{"formula": "RbAgTe", "sg": "No. 51", "xc": "r2SCAN+rVV10", "E_above_hull [meV/atom]": 66, "cohesive energy of the solid [eV atom⁻¹]": 2.85, "calculated density [g/cc]": 4.92, "energy of formation including the spin-orbit interaction [eV atom⁻¹]": -0.675}
{"formula": "Fe2OF3", "sg": "No. 63", "xc": "r2SCAN+U", "E_above_hull [meV/atom]": 46, "calculated density [g/cc]": 4.42}